Computed values

At the PBEsol+DMFT at 600 K, paramagnetic level, Fe1 O7 Ti2 V1 (P21/c) shows a largest instantaneous local moment along one axis by DMFT of 4.74 μB, a paramagnet's largest lasting local moment along one axis by DMFT of 4.7 μB and a gap of the paramagnet by DMFT of 0.8 eV.
According to PBEsol+DMFT at 600 K, paramagnetic, Cl3 Cr1 Tl1 (P21/c) has a largest instantaneous local moment along one axis by DMFT of 4.01 μB and a paramagnet's largest lasting local moment along one axis by DMFT of 4.0 μB.
According to PBEsol+DMFT at 600 K, paramagnetic, Cs2LiCrBr6 (P-3m1) has a largest instantaneous local moment along one axis by DMFT of 3.30 μB and a paramagnet's largest lasting local moment along one axis by DMFT of 3.1 μB.
According to PBEsol+DMFT at 600 K, paramagnetic, NiMnO2(OH) (Cmc21) has a largest instantaneous local moment along one axis by DMFT of 3.99 μB, a paramagnet's largest lasting local moment along one axis by DMFT of 3.9 μB and a gap of the paramagnet by DMFT of 2.5 eV.